Computed values

DFT-r2SCAN predicts that NiAl2Si [P-3m1, #164] has a computed E_gap of 0.00 eV. r²SCAN+U gives Na8Fe2O7 [P2_1/c, #14] a m*_DOS (electrons) of 0.54 m_e, a conduction-band effective DOS at 300 K of 1e+19 cm⁻³, an E(next same-spin CB) − E(lowest CB) of 0.36 eV, a hole eff. mass of 20 m_e, a mh* (DOS) of 9.9 m_e and an effective DOS Nv (T = 300 K) of 7.8e+20 cm⁻³. DFT-r2SCAN gives Ge2Ta2O8(SO4) [Cc, #9] a number of electrons in occupied 4s states per Ge atom of 0.5, an occupied Ge 4s band center relative to the valence band maximum of -7.34 eV, a number of electrons in occupied 4p states per Ge atom of 0.9, an occupied Ge 4p band center relative to the valence band maximum of -4.05 eV, a number of electrons in occupied 5d states per Ta atom of 2.4 and an occupied Ta 5d band center relative to the valence band maximum of -3.79 eV. DFT-r2SCAN predicts that Sc4CoIr [C2/c] has a net magnetic moment μ of 0.00 Bohr magnetons per atom. r²SCAN+U gives La2NiPuO8 [P-1, #2] an effective DOS Nv (T = 300 K) of 3.4e+20 cm⁻³, an energy separation to the next valence band of the same spin of 0.16 eV and a depth of the opposite-spin valence-band top below the VBM of 0.07 eV. DFT-r2SCAN predicts that Sr5SnSi2 [I4/mcm, #140] has a L* value of 73, a color coordinate a* of 2, a color parameter b* of -4 and a metric chroma C*ab of 4. DFT-r2SCAN predicts that MgPt5P [P4/mmm, #123] has an interband ε2 at 0.5 eV of 20, an interband ε2 at 0.75 eV of 23, an interband ε2 at 1 eV of 24, an interband ε2 at 1.25 eV of 32, an interband ε2 at 1.5 eV of 39 and an interband ε2 at 2 eV of 32. DFT-HSE06 gives Nd6TcO12 [R-3, #148] (remark: 4f levels left out) a computed E_gap of 1.63 eV. DFT-r2SCAN predicts that Sc3Zn3Al2 [Cmcm, #63] has a N_3d(EF) of Sc in states/(eV·Sc atom) of 1.20, a N_3d(EF) of Zn in states/(eV·Zn atom) of 0.019 and a N_3p(EF) of Al in states/(eV·Al atom) of 0.30. DFT-r2SCAN gives MgCu3P2 [C2/m, #12] a principal component of the electric field gradient at the magnesium site of 0.60 ×10²¹ V/m², an EFG asymmetry parameter η at the Mg site of 0.11, a magnitude of e²qQ/h at the Mg site of 2.90 MHz and a frequency of the uppermost Mg NQR line of 0.868 MHz. r²SCAN+rVV10 predicts that SrGa2UCl8 [P2/m, #10] has a V/N of 30.8 Å3/atom. r²SCAN+rVV10 predicts that C5H5Br3GaN [P2_1/c, #14] has a computed minimum vertical gap between the valence and conduction bands of 3.93 eV. DFT-r2SCAN gives CuNbO3 [C2/m] a Bader partial charge averaged over Cu sites of 0.69 e, a Bader partial charge averaged over Nb sites of 2.86 e and a Bader partial charge averaged over O sites of -1.18 e. DFT-r2SCAN gives Y4Ag3Zn [Pmm2] a mean Y Bader volume of 18.3 Å3, a mean Ag Bader volume of 31.1 Å3 and a mean Zn Bader volume of 28.5 Å3. DFT-r2SCAN predicts that Sr4Nb2O9 [P6_3/m, #176] has a valence-band separation Ev1 − Ev2 of 0.00 eV. DFT-r2SCAN predicts that LiBi3O4I2 [Amm2, #38] has an E_form of -1.32 eV per atom.